| Compound | Case | Functional | Remark | Core-level Cu 2p3/2 binding energy (from the Fermi level, calibrated to one measured line) [eV] | Core-level Cu 2p3/2 binding-energy shift (relative to the substrate's own line) [eV] |
|---|---|---|---|---|---|
| uncovered (111) face of copper | surface Cu atom (bonded to 9 Cu, and to Al of the adsorbate; level with the adsorbate-free surface's top heavy atom; one of 2 alike) beside intact adsorbed AlMe2Cl, at a coverage of 1.14/nm² | PBEsol ΔSCF on r2SCAN+rVV10 geometries | its lab check passed, but had no case like this | 932.74 | -0.07 |